Calculated properties

Na₂OsCdH₆ (sodium osmium cadmium hydride) [P-3m1, #164] / r²SCAN / average atomic basin volume of sodium from Bader analysis: 10.1 Å³ / average atomic basin volume of osmium from Bader analysis: 19.4 Å³ / average atomic basin volume of cadmium from Bader analysis: 26.9 Å³ / average atomic basin volume of hydrogen from Bader analysis: 10.2 Å³
CuSeO₄ [C2/c, #15] / HSE / calculated direct band gap: 4.50 eV